Simulation summary

Q: What does r2SCAN+U+rVV10 give for CsTlMoBr₆ (space group P3̄1c)?
A: The net spin moment is 0.22 μB/atom.

Q: What does r²SCAN give for V5MoAl2 (space group P-4m2)?
A: The net spin moment is 0.34 μB/atom.